Calculated properties

With ωB97M-V//ωB97X-D3(BJ), we obtain for gaseous GaHBr2 (name: dibromohydridogallium) an energy of the optimised cation relative to the vertically ionised molecule of -0.65 eV and an anion relaxation energy (E_relaxed − E_neutral geometry) of -1.16 eV.

With ωB97M-V//ωB97X-D3(BJ), we obtain for gaseous WF3Cl3 (name: trichlorotrifluorotungsten) an energy of the optimised cation relative to the vertically ionised molecule of -1.03 eV and an anion relaxation energy (E_relaxed − E_neutral geometry) of -0.28 eV.

Calculations on gaseous P(tBu) (name: (tert-butyl)phosphorus) with ωB97M-V//ωB97X-D3(BJ) yield a cation relaxation energy (E_rearranged − E_neutral geometry) of -1.47 eV and an anion relaxation energy (E_relaxed − E_neutral geometry) of -0.06 eV.

Calculations on gaseous SnMe3(vinyl) (name: trimethyl(vinyl)tin) with ωB97M-V//ωB97X-D3(BJ) yield an energy of the optimised cation relative to the vertically ionised molecule of -0.82 eV.

With ωB97M-V//ωB97X-D3(BJ), we obtain for gaseous TiCl(OEt) (name: chloro(ethoxo)titanium) an energy of the optimised cation relative to the vertically ionised molecule of -0.31 eV and an anion relaxation energy (E_relaxed − E_neutral geometry) of -0.03 eV.

With ωB97M-V//ωB97X-D3(BJ), we obtain for gaseous GeH3(tBu) (name: (tert-butyl)germane) an energy of the optimised cation relative to the vertically ionised molecule of -0.97 eV.

With ωB97M-V//ωB97X-D3(BJ), we obtain for gaseous ZnEt(SiMe3) (name: ethyl(trimethylsilyl)zinc) an energy of the optimised cation relative to the vertically ionised molecule of -0.52 eV.

With ωB97M-V//ωB97X-D3(BJ), we obtain for gaseous Nb(NtBu)(NEt2)2 (name: (tert-butylimido)bis(diethylamido)niobium) a cation relaxation energy (E_rearranged − E_neutral geometry) of -0.47 eV and an anion relaxation energy (E_relaxed − E_neutral geometry) of -0.08 eV.